Task: estimate the r²SCAN + SOC result for mobile holes (h⁺) in Ba<sub>2</sub>Cu<sub>2</sub>HfS<sub>5</sub> [C2/m, #12] (remark: The undoped crystal's own electrons and holes change the coefficient by 10 μV/K or more up to 10¹⁹ per cm³ at 600 K and up to 10²⁰ at 900 K, and the second set's often at heavier doping and lower temperature too. Those values, of which some even have their sign reversed, hang on the gap, and on giving electrons and holes the same relaxation time. r2SCAN usually makes a gap too narrow. HSE06 gives these bands a gap of 1.07 eV).
Answer: thermoelectric power at 600 K and a carrier density of 1e+18 cm⁻³ 61 uV/K, thermoelectric power at 600 K and a carrier density of 1e+19 cm⁻³ 372 uV/K, thermoelectric power at 600 K and a carrier density of 1e+20 cm⁻³ 219 uV/K and thermoelectric power at 600 K and a carrier density of 1e+21 cm⁻³ 106 uV/K

Task: estimate the HSE06 result for holes in HoPtBi [F-43m].
Answer: thermoelectric power at 600 K and a carrier density of 1e+18 cm⁻³ 53 uV/K, thermoelectric power at 600 K and a carrier density of 1e+19 cm⁻³ 108 uV/K, thermoelectric power at 600 K and a carrier density of 1e+20 cm⁻³ 135 uV/K and thermoelectric power at 600 K and a carrier density of 1e+21 cm⁻³ 42 uV/K

Q: What does HSE06 + SOC give for electrons in CaAlSiO4F [C2/c]?
A: The thermoelectric power at 600 K and a carrier density of 1e+18 cm⁻³ is -488 uV/K, the thermoelectric power at 600 K and a carrier density of 1e+19 cm⁻³ is -293 uV/K and the thermoelectric power at 600 K and a carrier density of 1e+20 cm⁻³ is -120 uV/K.

Task: estimate the HSE06 + SOC result for electron carriers in Mg<sub>3</sub>Ga<sub>2</sub>S<sub>6</sub> [R3, #146].
Answer: thermoelectric power at 600 K and a carrier density of 1e+18 cm⁻³ -449 uV/K, thermoelectric power at 600 K and a carrier density of 1e+19 cm⁻³ -256 uV/K and thermoelectric power at 600 K and a carrier density of 1e+20 cm⁻³ -97 uV/K

Task: estimate the HSE06 + SOC result for mobile holes (h⁺) in monoclinic AlNbO<sub>4</sub>.
Answer: thermoelectric power at 600 K and a carrier density of 1e+18 cm⁻³ 809 uV/K, thermoelectric power at 600 K and a carrier density of 1e+19 cm⁻³ 611 uV/K, thermoelectric power at 600 K and a carrier density of 1e+20 cm⁻³ 413 uV/K and thermoelectric power at 600 K and a carrier density of 1e+21 cm⁻³ 220 uV/K

Q: What does r²SCAN + SOC give for electron carriers in Zr<sub>3</sub>SiO<sub>8</sub> [I-42m, #121]?
A: The thermoelectric power at 600 K and a carrier density of 1e+18 cm⁻³ is -795 uV/K, the thermoelectric power at 600 K and a carrier density of 1e+19 cm⁻³ is -597 uV/K, the thermoelectric power at 600 K and a carrier density of 1e+20 cm⁻³ is -400 uV/K and the thermoelectric power at 600 K and a carrier density of 1e+21 cm⁻³ is -211 uV/K.

Task: estimate the r²SCAN + SOC result for mobile holes (h⁺) in CaMgIn<sub>4</sub>S<sub>8</sub> [R3m, #160] (remark: The undoped crystal's own electrons and holes change the coefficient by 10 μV/K or more up to 10¹⁸ per cm³ at 900 K, and the second set's often at heavier doping and lower temperature too. Those values hang on the gap, and on giving electrons and holes the same relaxation time. r2SCAN usually makes a gap too narrow. HSE06 gives these bands a gap of 1.52 eV).
Answer: thermoelectric power at 600 K and a carrier density of 1e+18 cm⁻³ 789 uV/K, thermoelectric power at 600 K and a carrier density of 1e+19 cm⁻³ 591 uV/K, thermoelectric power at 600 K and a carrier density of 1e+20 cm⁻³ 396 uV/K and thermoelectric power at 600 K and a carrier density of 1e+21 cm⁻³ 215 uV/K

Task: estimate the HSE06 + SOC result for electron carriers in PN<sub>2</sub>H [P2<sub>1</sub>2<sub>1</sub>2<sub>1</sub>, #19].
Answer: thermoelectric power at 600 K and a carrier density of 1e+18 cm⁻³ -641 uV/K, thermoelectric power at 600 K and a carrier density of 1e+19 cm⁻³ -444 uV/K, thermoelectric power at 600 K and a carrier density of 1e+20 cm⁻³ -259 uV/K and thermoelectric power at 600 K and a carrier density of 1e+21 cm⁻³ -101 uV/K